Computed values

At the LDA level, Ca2Ga3Al (Cm) shows a calculated VBM–CBM gap of 0.00 eV. At the PBEsol level, Pd3ZnIn2 (P4/mmm) shows a calculated VBM–CBM gap of 0.00 eV. According to PBEsol, a (001) film of MoSi2 (about 8 Å thick, with As for the outermost Si) has a calculated VBM–CBM gap of 0.00 eV. At the r2SCAN level, Ag₂TeSeS (Cm, monoclinic) shows a calculated VBM–CBM gap of 0.00 eV. At the HSE06 level, Pd₇CuAu (Cm, monoclinic) shows a calculated VBM–CBM gap of 0.00 eV. According to PBEsol, CrRh₃(111) surface (Pm-3m, cubic) (4.3 Å film) has a calculated VBM–CBM gap of 0.00 eV. At the OFR2 level, Mg3NiO4 (Cmmm) shows a calculated VBM–CBM gap of 1.76 eV. At the N12 level, a two-dimensional crystal of ScSbSe₂Te (Cm, monoclinic) (2 layers) (remark: doubtful: the gap is so narrow that the bands may be crossed or inverted) shows a calculated VBM–CBM gap of 0.13 eV. According to HSE06+D3, Re₂SSe₃ (P-1, triclinic) has a calculated VBM–CBM gap of 1.76 eV. According to optPBE-vdW, FeCoPd4Ni5 (Cm) has a calculated VBM–CBM gap of 0.00 eV. According to r2SCAN, Cs₂CuAs (Cmcm, orthorhombic) has a calculated VBM–CBM gap of 1.21 eV. According to HSE06, the (11-20) surface of MgCd2HgTe4 (R3m) (6.9 Å film) has a calculated VBM–CBM gap of 2.15 eV. According to LDA, Au₂Ag₃Zn₆(100) surface (C2/m, monoclinic) (6.2 Å film) has a calculated VBM–CBM gap of 0.00 eV. According to HISS, Cu₂HgSiSSe₃(010) surface (Cm, monoclinic) (12.0 Å film) has a calculated VBM–CBM gap of 1.98 eV. At the HSE06 level, Sr2AgBi (Fm-3m) (remark: doubtful: the gap is so narrow that the bands may be crossed or inverted) shows a calculated VBM–CBM gap of 0.04 eV. According to HSE06, a (110)-oriented slab of Hf₃MoRu₂ (about 11 Å thick, with Fe for the outermost Ru) has a calculated VBM–CBM gap of 0.00 eV. At the HSE06 level, Sr₄CaZn(110) surface (P4/mmm, tetragonal) (11.1 Å film) shows a calculated VBM–CBM gap of 0.00 eV. According to HSE06, Ca₃Pd₂In₃Ge (P-62m, hexagonal) has a calculated VBM–CBM gap of 0.00 eV. At the HSE12s level, Cs₂Cu₂SSe (Amm2, orthorhombic) shows a calculated VBM–CBM gap of 2.95 eV. At the r2SCAN level, a (10-11)-oriented slab of Ti₄Mo₃ (about 11 Å thick ({433} on the underlying cubic axes), with Ta for the outermost Ti) shows a calculated VBM–CBM gap of 0.00 eV. At the HISS level, α-VIr (Cmmm, orthorhombic) shows a calculated VBM–CBM gap of 0.00 eV. According to HSE06, a (110)-oriented slab of Ti₂WRh (about 9 Å thick, with Cr for the outermost Ti) has a calculated VBM–CBM gap of 0.00 eV. According to HSE06, a (010)-oriented slab of Nb₂C (about 8 Å thick, with V for the outermost Nb) has a calculated VBM–CBM gap of 0.00 eV. According to HSE03, HfCrP (P-62m, hexagonal) has a calculated VBM–CBM gap of 0.00 eV.